| Compound | System | Method | Remark | Activation barrier from the adsorbed reactant [eV] |
|---|---|---|---|---|
| the reaction Ru(CO)4* → Ru(CO)3* + CO* on Ru(0001) precovered with 3.9 H per nm² | 1.02 nm² cell | optB88-vdW//rev-vdW-DF2 | the same calculation in rev-vdW-DF2 missed its lab check on clean surfaces' barriers; a ligand is bound by another atom than usual; an adsorbed state may be short-lived; the search may have missed a lower arrangement of the layer; an earlier saddle may be higher | 0.16 |